Task: estimate the HSE06 result for beta-mercury tetraborate.
Answer: formation energy -2.10 eV per atom

Task: estimate the r2SCAN result for Sr3Ru2O9 [P-1].
Answer: calculated Kane energy of the transition across the least direct gap 0.00 eV

Task: estimate the r2SCAN, with independent particles result for SrAg3O4 [Pm-3n, #223].
Answer: film's extinction coefficient k at 248 nm 1.12 and film's refractive index n at 248 nm 2.05

Task: estimate the r2SCAN+rVV10 result for Zn3Mn9O16 [P-4m2, #115].
Answer: volume 10.7 Å³ per atom

Q: What does r2SCAN give for MnNi3Ge2 [P2_1/m, #11]?
A: The density is 8.29 g/cm³, the energy above competing phases is 28 meV/atom, the cohesive energy is 4.43 eV/atom and the states at Fermi level is 0.51 per eV per atom.

Q: What does PBEsol give for the (2-1-13) surface of V8Sn [R-3]?
A: The surface energy is 2.40 J/m².

Q: What does r2SCAN+rVV10 give for PbTiS2 [R-3m, #166]?
A: The formation energy is -1.20 eV per atom.

Q: What does r2SCAN give for LaY2Mg2 [I4/mmm, #139]?
A: The largest atomic moment is 0.24 μB, the magnetisation is 0.05 T, the size of the spin polarisation at Fermi level is 6 % and the lead of parallel spins over the best other order is 9 meV per magnetic atom.

Task: estimate the r2SCAN+rVV10 result for wurtzite-derived cadmium germanium nitride.
Answer: volume 13.0 Å³ per atom

Q: What does r2SCAN+U give for Ca2V3O8 [C2/m] (remark: without scattering by spins)?
A: The lattice thermal conductivity along a at 300 K by the Boltzmann equation in r2SCAN+U is 5.50 W/(m K), the lattice thermal conductivity along b at 300 K by the Boltzmann equation in r2SCAN+U is 5.54 W/(m K), the lattice thermal conductivity along c at 300 K by the Boltzmann equation in r2SCAN+U is 6.24 W/(m K), the lattice thermal conductivity in its best direction at 300 K by the Boltzmann equation in r2SCAN+U is 6.39 W/(m K) and the mean lattice thermal conductivity with one isotope of each element at 300 K by the Boltzmann equation in r2SCAN+U is 5.82 W/(m K).

Task: estimate the r2SCAN+U, with HSE06's ε∞ result for perovskite ErVO3.
Answer: highest vibration at Γ, with the longitudinal shift 745 cm⁻¹

Q: What does r2SCAN give for BaBeSiO4 [Cm, #8]?
A: The density is 4.14 g/cm³, the energy above competing phases is 8 meV/atom and the cohesive energy is 6.31 eV/atom.